Mn₄LiP₃ (I4̄m2, No. 119); r2SCAN+rVV10; mean atomic volume: 17.9 Å3/atom
NiCoHf₂ (Fm3̄m, No. 225); DFT (r2SCAN); mean atomic volume: 15.8 Å3/atom
Ir₂ScLi (Fm3̄m, No. 225); DFT (PBE); mean atomic volume: 14.8 Å3/atom
Cs₃Ge₂Cl₉ (P3m1, No. 156); r2SCAN+rVV10; mean atomic volume: 29.4 Å3/atom